Simulation summary

Formula & Symmetry & Case & Theory & Remark & Result \\
\hline
amorphous phase of In-Ga-Zn-O with 1:1:4 cation stoichiometry & - & O atom (bonded to 4 Zn; 3.71 Å from the defect) at an O vacancy holding one H (charge +1; as H on metal; the missing O was bonded to 1 Ga and 2 Zn; nearest metals Ga at 1.8 Å, Zn at 2.1 Å, Zn at 2.8 Å, Zn at 3.2 Å and Zn at 3.3 Å) & LAK on r²SCAN geometries & such values missed their lab check; a learned potential made the glass & C_Q (e²qQ/h) of ¹⁷O -2.06 MHz \\
InGaZnO$_{4}$ quenched into the amorphous state at 270 K ps⁻¹ & - & O atom (neighbours Zn at 2.00 Å (which has 4 O), In at 2.10 Å (6 O), In at 2.22 Å (6 O), In at 2.22 Å (6 O)), defect-free, melt-quenched sample 6, broadened by 1 eV, energy scale aligned to the experimental peak of ZnO & r²SCAN with half a core hole & not checked against measurements; a learned potential made the glass & O K-edge σ$_{abs}$ at peak 1 of 2 1.41 Mb; O K-edge absorption cross section at the 2nd of 2 peaks 0.97 Mb \\
amorphous ternary oxide containing indium and gallium in a mole ratio of 3 to 1 & - & O atom (bonded to 3 In and 1 Ga at 1.85 to 2.64 Å), sample 6, generated by quenching, no defect introduced & LAK on r²SCAN geometries & such values missed their lab check; a learned potential made the glass & C_Q (e²qQ/h) of ¹⁷O 2.77 MHz \\
ordered Hf$_{0.5}$Zr$_{0.5}$O$_{2}$ & Cmmm, #65 & lithium in an interstitial position, under the most favourable growth conditions for the dopant, Δμ_Li = -0.61 eV relative to the elemental phase & r²SCAN with HSE06 band edges & a lower state may be missing; the host itself is unstable; the chemical potentials are unsure; not checked against measurements & formation energy in the +1 charge state with the Fermi level at the valence band maximum -3.83 eV; defect formation enthalpy with the Fermi energy at midgap -1.18 eV \\
the reaction (CH3)3CNH2* → CH3C(CH2)(CH3)NH2* + H* on Ir(111) precovered with 7.8 CO per nm² & - & 1.03 nm² cell & harmonic transition-state theory on RPBE//rev-vdW-DF2 & the layer rearranges into a higher form than its reference, and a lower one may exist; may be too fast, as any rise to the separated fragments isn't counted & log₁₀ of the reaction probability per gas-surface collision at 300 °C, without blocking by the layer -28.9 \\
monoclinic hafnium dioxide & - & yttrium dopant on a hafnium site adjacent to an oxygen-site vacancy, at the O site with 3 Hf neighbors (average distance 2.08 Å), spin moment 0 μB in the +1 charge state and 1 μB in the 0 charge state, with the 0 charge state in a metastable structure & r²SCAN + one-dimensional multiphonon theory with HSE06 coupling & from an extrapolated curve; near or past the s-wave limit, so it only shows fast capture; such values missed their lab check badly, and real capture can be far faster & direct nonradiative multiphonon electron capture cross section at T = 300 K, initial charge state +1 5.1e-14 cm² \\
amorphous ternary oxide containing indium and zinc in a mole ratio of 1 to 2 & - & O atom (bonded to 1 In and 3 Zn at 1.92 to 2.13 Å), sample 7, generated by quenching, no defect introduced & LAK on r²SCAN geometries & such values missed their lab check; a learned potential made the glass & C_Q (e²qQ/h) of ¹⁷O -1.18 MHz \\
amorphous ternary oxide containing indium and gallium in a mole ratio of 2 to 1 & - & O atom (bonded to 3 In and 1 Ga; 3.99 Å from the defect) at interstitial H (charge -1; as a hydroxyl; nearest metals In at 2.6 Å, In at 2.8 Å, In at 2.8 Å, In at 2.8 Å and Ga at 2.8 Å) & LAK on r²SCAN geometries & such values missed their lab check; a learned potential made the glass; metals trap two of the electrons, and in HSE06 such forms are almost never as stable as charge +1; includes a lasting rearrangement of the glass & C_Q (e²qQ/h) of ¹⁷O 3.40 MHz \\
orthorhombic iridium monosilicide (IrSi) & Pnma, #62 & substrate-free layer, 3.14 nm thick, parallel to the (001) plane, 40-atomic-layer slab, Si-terminated on both sides, unrelaxed spacing of 0.89 Å to the subsurface Ir layer & PBEsol + non-self-consistent spin-orbit coupling on rescaled r²SCAN geometries & - & density of states at the Fermi level 0.409 states/(eV atom) \\
aqueous cleavage of the Si-O bond of SiF-O at a bridgehead of the cage Si(OSiH2O)3SiH (a cluster model of SiO2) by F⁻ & - & 3 added explicit waters, c(etchant) = 1 mol/L, along the associative path & LC-ωPBE-D3(BJ)/SMD//B3LYP-D4 & this method missed its lab check; the change with temperature is unreliable & log10 of the Eyring rate constant per bond (s⁻¹) at 80 °C and 1 M etchant 2.1 \\
interstitial O near the HfO$_{2}$/GaN(0001) interface & - & 0.3 Å into the GaN from interface 1, the Ga face, (0001), of GaN against HfO2, bonded to 1 Ga + 1 N at charge 0, bonded to 1 Ga + 2 Hf at charge -2 & TASK & one site in one model; the defect moves or rebonds away from this site; its depth differs with its charge; the same calculation in HSE06 missed its lab check & Fermi level position above the GaN VBM where the stable charge state changes between 0 and -2 0.59 eV \\
cubic magnesia (MgO) & Fm$\bar{3}$m, #225 & nitrogen dopant on an oxygen site adjacent to a sodium dopant on a magnesium site, charge +1, spin 1/2, about Cs symmetry, nucleus: O with 6 Mg at 2.09 to 2.15 Å, 2.71 Å from the atom with the most spin, mean of 2 alike & r²SCAN on HSE06 geometries & this charge is never the stable one; in a test radical the isotropic part was over 25% off the all-electron value & isotropic hyperfine parameter a for ¹⁷O -5.81 MHz; A$_{dip}$(¹⁷O) (A∥ = A$_{iso}$ + 2A_dip) -5.33 MHz \\
polar orthorhombic Hf$_{0.5}$Zr$_{0.5}$O$_{2}$(111) thin film (space group Pca2_1) with iridium (111) top and bottom electrodes shorted together & - & 6 cation planes thick, ordered alloy, fcc Ir strained to fit the film, abrupt single-domain model, polarization counted from cubic fluorite, with 1/2 O removed for each outermost cation at its top interface, at the bottom electrode & PBEsol on r²SCAN+rVV10 geometries & the same calculation in r2SCAN+rVV10 missed its lab check; includes any change in the interface's bonding & change in the interfacial barrier E$_{C}$ − E$_{F}$ on ferroelectric switching (P away from minus toward the electrode) -0.17 eV \\
AlF$_{3}$ adsorbed on RuAl(110) exposing both Al and Ru atoms & - & - & optB88-vdW//rev-vdW-DF2 & the same calculation in rev-vdW-DF2 missed its lab check & adsorption energy E$_{ads}$ (negative = bound) -1.71 eV; E$_{form}$ (ref. Al(s), HF(g), H$_{2}$(g)) -5.77 eV \\
4H-carborundum & - & carbon antisite on the silicon site adjacent to a nitrogen dopant on a carbon site, 4H polytype, charge 0, spin 1/2, on the hexagonal site of C and the quasi-cubic site of Si, about Cs symmetry, nucleus: C with 1 C at 1.57 Å and 3 Si at 1.91 to 1.93 Å, 1.57 Å from the atom with the most spin & r²SCAN on HSE06 geometries & - & atomic spin population (Voronoi partitioning) 0.008 electrons \\
reaction 1/2 [Cu(Me-amd)]2(g) + HCOOH(g) → Cu(s) + HMe-amd(g) + CO2(g) + 1/2 H2(g) & - & HMe-amd: N,N'-dimethylacetamidine, Me-amd: N,N'-dimethylacetamidinate & ωB97M(2) with measured sublimation enthalpies & the same calculation in ωB97M-V missed its lab check & ΔH$_{r}$ at 298 K -0.43 eV \\
the gas-phase protolysis Ni(CH2CHCH2)2 + HI → Ni(CH2CHCH2)I + CH3CHCH2 & - & - & transition-state theory with Eckart tunneling on r²SCAN-D4//ωB97X-D3(BJ) & the same calculation in ωB97M-V missed its lab check on rates & log10 of the high-pressure-limit rate constant (cm³ molecule⁻¹ s⁻¹) at 100 °C -11.0; log10 of the high-pressure-limit rate constant (cm³ molecule⁻¹ s⁻¹) at 200 °C -11.4; log10 of the high-pressure-limit rate constant (cm³ molecule⁻¹ s⁻¹) at 300 °C -11.7; log10 of the high-pressure-limit rate constant (cm³ molecule⁻¹ s⁻¹) at 400 °C -11.8 \\
a shorted capacitor of polar (Pca21) Hf0.5Zr0.5O2 (001) between RuAl(110) electrodes & - & 8 cation planes thick, ordered alloy, CsCl-type RuAl strained to fit the film, abrupt single-domain model, polarization counted from cubic fluorite, with 1/2 O removed for each outermost cation at its top interface, at the top electrode & PBEsol with a finer k-mesh on r²SCAN+rVV10 geometries & the same calculation in r2SCAN+rVV10 missed its lab check; includes any change in the interface's bonding & change in the interfacial barrier E$_{C}$ − E$_{F}$ on ferroelectric switching (P away from minus toward the electrode) -0.19 eV \\
amorphous phase of In-Ga-Zn-O with 3:2:1 cation stoichiometry & - & O atom (bonded to 2 Ga and 1 Zn; 3.29 Å from the defect) at an O vacancy holding one H (charge +1; as H on metal; the missing O was bonded to 2 In, 1 Ga and 1 Zn; nearest metals Ga at 1.8 Å, Zn at 2.1 Å, In at 2.2 Å, In at 2.5 Å and In at 3.4 Å) & LAK on r²SCAN geometries & such values missed their lab check; a learned potential made the glass & C_Q (e²qQ/h) of ¹⁷O 5.22 MHz \\
one HF molecule on free-standing graphene with a six-atom hole (one ring) & - & dissociated and chemisorbed & RPBE-D3(0) on r²SCAN+rVV10 geometries & one such state, which may not be the lowest & largest absolute site moment pointing against the main moment, in its PAW sphere 0.52 Bohr magnetons; largest site-projected magnetic moment, absolute value within its PAW sphere 0.54 Bohr magnetons \\
monoclinic ZrO2 & P21/c & F on O's site next to Nb on Zr's site, charge 0, spin 1, on the O site with 3 Zr at a mean 2.09 Å, about C1 symmetry & r²SCAN on HSE06 geometries & - & spin population summed over all F atoms 0.06 electrons; spin population summed over all Nb atoms 1.44 electrons; spin population summed over all O atoms 0.36 electrons; spin population summed over all Zr atoms 0.14 electrons \\
cubic platinum (Pt) & Fm$\bar{3}$m, #225 & (3 $\bar{1}$ 1)-oriented surface, unreconstructed (100) vicinal & r²SCAN+rVV10 on rescaled PBEsol geometries & not checked against measurements & E$_{vac}$ − E$_{F}$ 5.67 eV \\
Ge-doped 2H-WS$_{2}$ (P63/mmc) with 2.08% of S sites substituted (7.7×10²⁰ cm⁻³) & - & bulk, supercell model with neutral dopants, fixed undoped r2SCAN+rVV10 lattice, Wyckoff site symmetry 3m & r²SCAN+rVV10 & not checked against measurements; another form is close in energy, and other methods may prefer it & strain ⊥ c expected on cell optimisation -0.094 %; linear lattice dilation per unit dopant density 1.47 Å3; calculated shift in band-gap energy when only the dopants' lattice strain is included 0.029 eV \\
a Ge dangling bond (backed by two Si and one Ge) near the interface of SiO2 on relaxed Si0.5Ge0.5(001) & - & 0.5 Å into the Si0.5Ge0.5 from interface 2, total charge 0, reaction: Ge-H + H2O → Ge-OH + H2 & r²SCAN + transition-state theory with a kT/h prefactor & one path at one site in one model; not checked against measurements & log10 of the forward rate constant (s⁻¹) from the ZPE-corrected barrier at 125 °C -12.9; log10 of the forward rate constant (s⁻¹) from the ZPE-corrected barrier at 400 °C -2.1 \\